wurtzite AlN with Ca on 16.7% of the cation sites and Hf on 16.7% of the cation sites, (0001) film at +3% biaxial strain, one quasi-random Al32Ca8Hf8N48 cell, uniform polarization reversal through the layered hexagonal structure by r2SCAN+rVV10 (remark: not checked against measurements) -> switching barrier Eb 150.1 meV per formula unit, energy difference between the reversed and initial states at fixed dopant positions -17.6 meV per formula unit, c-axis spontaneous polarization, half the polarization change on switching 94.7 μC cm⁻²
H interstitial in amorphous SnO2 by DFT-r2SCAN (remark: a learned potential made the glass; not checked against measurements; the RPA puts such levels lower in energy; some of its traps are shallow in r2SCAN, and may ionise in a larger cell) -> standard deviation over samples of the +1/-1 transition level, between each charge's most stable site 0.08 eV
non-crystalline In-Zn oxide of metal composition In:Zn = 2:1, O atom (bonded to 4 In; to 3 In without the defect; 3.56 Å from the defect) at interstitial H (charge +1; as a hydroxyl; nearest metals In at 2.6 Å, In at 2.7 Å, In at 2.8 Å, In at 2.9 Å and In at 3.0 Å) by LAK on r2SCAN geometries (remark: such values missed their lab check; a learned potential made the glass) -> NQCC C_Q for ¹⁷O 3.16 MHz
a-Al2SiO5, reaction Si-O + H2 → Si-H + H-O of one molecule with one Si-O bond, at one 1.61 Å bond picked as typical, with the attacked Si bonded to 4 O, and the leaving O to 2 Si at an angle of 144° to the bond by r2SCAN+rVV10 (remark: a learned potential made the glass) -> change in zero-point energy on forming the prereaction complex from the gas-phase molecule and the empty glass 0.09 eV, ZPE-corrected minus uncorrected reaction energy (both measured from the free gas and the empty glass) 0.27 eV